Simulation summary

NH2 adsorbed on Mo(321) precovered with 1.8 acac per nm², 1.67 nm² cell, acac: acetylacetonate; RPBE//rev-vdW-DF2 (remark: the same calculation in rev-vdW-DF2 missed its lab check on clean surfaces; the layer has a lower arrangement that the search missed; the clean surface's cell may differ in width); ΔE_ads relative to the clean surface (positive = weaker adsorption): 0.19 eV
COOH adsorbed on Ru(0001) precovered with 1,5-cyclooctadiene at 1.3 molecules per nm², 1.59 nm² cell, cod: 1,5-cyclooctadiene; RPBE//rev-vdW-DF2 (remark: the same calculation in rev-vdW-DF2 missed its lab check on clean surfaces; the clean surface's cell may differ in width); ΔE_ads relative to the clean surface (positive = weaker adsorption): -0.06 eV